HSE06-D3(BJ)//r²SCAN+rVV10 with a ωB97M-V cluster correction predicts that the etch step (*Ge)2(*GeBr)GeBr + NH3(g) → (*Ge)2(*GeBr)Ge(NH2) + HBr(g) (NH3 replacing Br) on Ge(100)-(2×1), with one Br on each dimer atom (1.28 nm² cell) (remark: r2SCAN+rVV10 missed its lab check on barriers; a higher saddle may lie on the way; no saddle was found) has an activation barrier (from the adsorbed state) of 1.00 eV and an overall barrier (largest rise from any state to a later one, desorption included) of 1.00 eV. RPBE gives a single Fe adatom at a type-A step edge (square microfacet) of Ir(111) an energy at the step's foot relative to the terrace of -1.033 eV. DFT (PBEsol) predicts that interstitial hydrogen in the Σ5 (310)[001] symmetrical tilt grain boundary of face-centred cubic Cu (0 K tensile test normal to the grain boundary with no lateral cell relaxation, one H atom for every 0.20 nm² of boundary, 40-site bicrystal model measuring 3.6 Å in its narrowest direction with a boundary every 12 Å) (remark: not checked against measurements; usually a few % past an instability) has an ideal tensile strength (the highest normal stress) of 17.2 GPa. HSE06 ΔSCF on r²SCAN geometries gives the hydrogen-scandium pair (Hᵢ–Sc_Hf) in ordered Hf₀.₅Zr₀.₅O₂ (Pc) (polar orthorhombic phase, Hf and Zr in alternate (001) planes, charge -2, atom: Sc with 7 O at 2.13 to 2.41 Å, part of the defect) (remark: such values missed their lab check, which had only other elements) a core-level Sc 2p binding-energy shift (relative to Sc on Hf's site at charge -1) of 0.07 eV. rev-vdW-DF2 predicts that an adsorbed Pt 2-mer on clean rutile-type TiO₂(110) (without surface reaction) (remark: the same calculation in r2SCAN+rVV10 missed its lab check; the heaped form may be barely stable, or a saddle; depends on the slab's thickness) has an energy of the heaped or upright form less the flat-lying form of 0.93 eV. LAK on r²SCAN+rVV10 geometries gives MoS₂ (2H polytype, P63/mmc) containing 3.7×10²⁰ Sb atoms per cm³ on 1% of its S lattice sites (bulk layered compound, periodic impurities in the neutral charge state, lattice vectors from r2SCAN+rVV10 before doping, SOC off) (remark: not checked against measurements) a number of free holes per dopant of 1. transition-state theory on HSE06-D3(BJ)//r²SCAN+rVV10 gives the ligand transfer F* + BCl3 → Cl* + BFCl2, which hands Cl to a top Sn atom (originally bonded to 6 F; already with 1 Cl in place of as many F) on SnF₄(001) facet (1.65 nm^2 surface supercell) (remark: r2SCAN+rVV10 missed its lab check on barriers; the products lie above the transition state) a log10 of the rate of crossing the barrier in s⁻¹ (from the gas at 1 Torr, per free site, 150 °C) of -7.9, a log10 of the rate of crossing the barrier in s⁻¹ (from the gas at 1 Torr, per free site, 250 °C) of -6.3, a log10 of the rate of crossing the barrier in s⁻¹ (from the gas at 1 Torr, per free site, 350 °C) of -5.2, a log10 of the rate constant of crossing the barrier in s⁻¹ (from the adsorbed state, 150 °C) of 0.0, a log10 of the rate constant of crossing the barrier in s⁻¹ (from the adsorbed state, 250 °C) of 2.0 and a log10 of the rate constant of crossing the barrier in s⁻¹ (from the adsorbed state, 350 °C) of 3.5. r²SCAN+rVV10 gives one Nb atom on free-standing monolayer 1H-MoSe2 with O in place of one Se of the upper face (at its deepest site) (remark: at its deepest site the atom has taken the place of one Mo, which it pushed off; a lower state that displaces an atom of the sheet isn't counted) a height above the sheet's mid-plane of 0.49 Å, a Bader charge of Nb of 1.53 e, a Hirshfeld moment of Nb of 0.10 μB, a net spin moment of 1 μB, a shortest Nb-O distance of 1.98 Å and a shortest Nb-Se distance of 2.52 Å. HSE06-D3(BJ)//r²SCAN+rVV10 gives the reaction N-H* + InMe3 → N-InMe2* + CH4 (first ligand exchange) on GaN(101̄0) with every surface Ga capped by one NH₂ and every surface N by one H (slab area 0.99 nm² per cell) (remark: r2SCAN+rVV10 missed its lab check on barriers; a lower path may exist) an activation barrier (from the adsorbed state) of 1.46 eV, a transition-state energy (relative to the separated reactants) of 0.26 eV, a reverse barrier (from the adsorbed products) of 1.69 eV and an overall barrier (largest rise from any state to a later one, desorption included) of 1.46 eV. HSE06 hybrid DFT gives the cobalt interstitial (Coᵢ) in tetragonal HfO₂ (remark: this charge state isn't settled) a distance from the Co atom to its nearest neighbour, O (charge +7) of 1.71 Å, a distance from the Co atom to its nearest neighbour, O (charge +6) of 1.76 Å, a distance from the Co atom to its nearest neighbour, O (charge +5) of 1.83 Å, a distance from the Co atom to its nearest neighbour, O (charge +2) of 1.99 Å, a distance from the Co atom to its nearest neighbour, O (charge +1) of 2.06 Å and a distance from the Co atom to its nearest neighbour, O (charge -2) of 1.96 Å. r2SCAN meta-GGA gives H interstitial in 1:1:1 (In:Ga:Mg) amorphous In-Ga-Mg oxide (sample #4, 154 atoms) (remark: a learned potential made the glass; not checked against measurements; the RPA puts such levels lower in energy) a transition level below conduction band (+1/-1, between each charge's most stable site, counting only the hydride at -1) of -0.75 eV and a transition level below conduction band (+1/-1, between each charge's most stable site) of -0.43 eV. r2SCAN meta-GGA predicts that Zn-substituted 3C-SiC (F-43m, 1.56% of the Si sublattice, dopant concentration 7.6×10²⁰ cm⁻³) (neutral dopants on a regular lattice, r2SCAN cell of the dopant-free crystal, SOC off) (remark: not checked against measurements) has a shift of the conduction band edge on doping (aligned at the host's cores) of 0.075 eV, a spectral weight kept by the conduction band edge of 98 %, a share of the conduction band edge on Zn of 1.1 % and a spin splitting of the conduction band edge (minority minus majority) of 0.008 eV. PBE0-D3(BJ)//ωB97X-D3(BJ) predicts that the exit-channel complex of the gas-phase Ga(CH₃)₃ + O → Ga(CH₂)(CH₃)₂ + OH abstraction (spin triplet) (remark: not checked against measurements) has an enthalpy at 298 K relative to the separated reactants of -164.6 kJ/mol. r2SCAN meta-GGA predicts that the silicon-oxygen pair (Si_Al–O_As) in zinc-blende AlAs (charge 0, C3v symmetry, local vibrational mode: the highest of 8, 2-fold degenerate) has a share of the mode's kinetic energy (on the defect's O) of 0.74, a share of the mode's kinetic energy (on an Al 1.90 Å from the defect's O, the highest in share of 3 such) of 0.07, a share of the mode's kinetic energy (on an Al 1.90 Å from the defect's O, the 2nd highest in share of 3 such) of 0.07 and a share of the mode's kinetic energy (on an Al 1.90 Å from the defect's O, the 3rd highest in share of 3 such) of 0.07. DD-r²SCAN gives a fluorine substitutional on oxygen (F_O) in cubic Sc₂O₃ (Ia3̄) (spin state with total moment 0 μB for defect charge +1 and 1 μB for defect charge 0) (remark: from an extrapolated curve; such values missed their lab check) a relaxation energy (charge 0, from the geometry of charge +1) of 1.16 eV and a Huang Rhys factor (charge 0, from the geometry of charge +1) of 24. DFT-LDA predicts that parallel bilayer GaS with AbbA BccB stacking (-4% in-plane biaxial strain, sites labeled bottom to top, uppercase for anions and lowercase for cations) (remark: not checked against measurements) has an interlayer spacing between the facing atomic planes of 3.080 Å, an electrostatic potential step (vacuum above minus below) of -23.0 mV, an interlayer shear mode of rigid layers of 15.2 cm-1, an interlayer breathing mode of rigid layers of 28.3 cm-1 and a mean electrostatic potential at the upper layer's atoms minus the lower's of -22.6 mV. r2SCAN meta-GGA gives an O atom (bonded to 2 Ga and 1 Zn; 2.77 Å from the defect) at an O vacancy holding one H (charge -1; as H on metal; the missing O was bonded to 3 Ga; nearest metals Ga at 1.5 Å, Ga at 1.5 Å, Ga at 1.8 Å, Ga at 3.3 Å and Ga at 3.5 Å) in amorphous Ga-Zn oxide (Ga:Zn = 5:1) (remark: such values missed their lab check; a learned potential made the glass; metals trap two of the electrons) a quadrupole coupling C_Q of ¹⁷O of 5.46 MHz and a field-gradient asymmetry η of 0.49. PBE0-D3(BJ)/SMD//B3LYP-D4 with no outer waters gives the aqueous conversion of [Co(C6H4O7)(H2O)3]⁻ (octahedral, singlet, ligand bound by 1 alcohol O and 2 carboxyl O) to [Co(C6H5O7)(OH)(H2O)2]⁻ (octahedral, singlet, ligand bound by 1 alcohol O and 2 carboxyl O, protonated at carboxyl O) (balanced by liquid water; ligand, in any protonation state: citrate) (remark: not checked against measurements) a standard Gibbs energy change at 25 °C of -2.5 kJ/mol. LAK on r²SCAN geometries predicts that an O atom (bonded to 4 Zn; 2.59 Å from the defect) at an O vacancy holding one H (charge -1; as H on metal; the missing O was bonded to 2 Ga and 1 Zn; nearest metals Ga at 1.4 Å, Ga at 1.6 Å, Zn at 1.7 Å, Zn at 3.2 Å and Zn at 3.3 Å) in a-GaZnO (Ga:Zn = 1:5) (remark: such values missed their lab check; a learned potential made the glass; it may ionize in a larger cell; metals trap two of the electrons, and in HSE06 such forms are almost never as stable as charge +1) has a quadrupole coupling C_Q of ¹⁷O of -2.10 MHz. r2SCAN meta-GGA gives an In atom (bonded to 5 O; 3.35 Å from the defect) at interstitial H (charge +1; as a hydroxyl; nearest metals Ga at 2.6 Å, In at 2.6 Å, In at 2.8 Å, In at 3.0 Å and In at 3.3 Å) in a-In–Ga–Zn–O with cation ratio In:Ga:Zn = 4:1:1 (remark: such values missed their lab check, which had only other elements; a learned potential made the glass; the structure isn't a minimum in HSE06; includes a lasting rearrangement of the glass) a quadrupole coupling C_Q of ¹¹⁵In of -330 MHz and a field-gradient asymmetry η of 0.08. one-shot HSE06 on r²SCAN+rVV10 orbitals and geometries predicts that a free-standing (001) film of 6 cation layers cut from polar orthorhombic (Pca21) ZrO2 (polar axis c, 1×2 cell, with 2 × (OH⁻ added on the positive face and H⁺ added on the negative face), doped with 2 Lu for Zr and 1 O vacancy per 53 Å² cell, dopants in the outermost cation layer at the polarization's negative face) (remark: the same calculation in r2SCAN+rVV10 missed its lab check; the doped film is only metastable with the dopants in the middle; includes a rearrangement of a face with the dopants in the middle) has a segregation energy from the film's middle (negative if favorable) of -0.141 eV per Lu. PBEsol ΔSCF on r²SCAN+rVV10 geometries predicts that a C atom (bonded to H and 2 C; one of 5 alike) of intact adsorbed aniline on pristine (010) facet of β-phase Ga₂O₃ (θ = 0.73 nm⁻²) (remark: not checked against measurements; the surface is metastable, as it has a lower form) has a core-level C 1s binding-energy shift (relative to C bonded to H and 2 C in gaseous aniline, a mean over 5 such atoms) of 1.03 eV. HSE06-D3(BJ)//r²SCAN+rVV10 predicts that a neutral O atom on As's site in (2×2) reconstruction of clean GaAs(111)A (periodic surface cell, 1.66 nm²) (remark: r2SCAN+rVV10 missed its lab check; includes a rearrangement of the surface) has a segregation energy from the sixth atomic layer to the second atomic layer (a fourfold site) (negative if favourable) of -0.28 eV, a segregation energy from the sixth atomic layer to the second atomic layer (a threefold site) (negative if favourable) of -1.23 eV and a segregation energy from the sixth atomic layer to the fourth atomic layer (negative if favourable) of 0.00 eV. transition-state theory on r²SCAN+rVV10 with RPBE's prefactor predicts that a single Au adatom on Ni(111) under 1.5% of biaxial compression (remark: not checked against measurements; only a scale, as the barrier is under 3 kT) has a rate per path of hopping in the easiest direction (100 °C) of 6.5e+10 s⁻¹, a rate per path of hopping in the easiest direction (250 °C) of 1.4e+11 s⁻¹ and a rate per path of hopping in the easiest direction (400 °C) of 2.2e+11 s⁻¹.